DFT (PBEsol) predicts that zirconium palladium silicide (ZrPd<sub>2</sub>Si<sub>2</sub>) (I4/mmm) (constrained to the ZrNi<sub>2</sub>Si<sub>2</sub> lattice) has a density of states within about 0.2 eV of the Fermi energy of 0.508 states/eV per atom.
DFT-LDA gives rock-salt TiC (Fm-3m) a density of states within about 0.2 eV of the Fermi energy of 0.151 states/eV per atom and a ⟨v<sub>F</sub>⟩ of 5.573 10⁵ m/s.